Simulation summary

Formula & Symmetry & Method & Result \\
\hline
Mo$_2$Sr$_3$N$_6$ & Imm2, no. 44 & r2SCAN shifted to the HSE06 gap & refractive index at long wavelengths 2.60; electronic permittivity 6.74; refractive index at 589 nm 2.86; birefringence at long wavelengths 0.196; birefringence at 589 nm 0.347; onset of direct absorption at 1 per μm 2.38 eV \\
Co$_2$BiBP$_2$O$_{10}$ & P2$_1$/m, no. 11 & r2SCAN+U shifted to the HSE06 gap & refractive index at long wavelengths 1.84; electronic permittivity 3.38; refractive index at 589 nm 1.86; birefringence at long wavelengths 0.017; birefringence at 589 nm 0.020; Abbe number 48 \\
PuNp$_3$K$_4$S$_8$ & R$\bar{3}$m, no. 166 & r2SCAN+rVV10 shifted to the HSE06 gap & refractive index at long wavelengths 2.45; electronic permittivity 6.00; refractive index at 589 nm 2.41; birefringence at long wavelengths 0.505; birefringence at 589 nm 0.341; onset of direct absorption at 1 per μm 1.44 eV \\
VAg$_3$S$_4$ & C2/c, no. 15 & r2SCAN shifted to the HSE06 gap & refractive index at long wavelengths 2.98; electronic permittivity 8.86; refractive index at 589 nm 3.63; birefringence at long wavelengths 0.154; birefringence at 589 nm 0.748; onset of direct absorption at 1 per μm 1.67 eV \\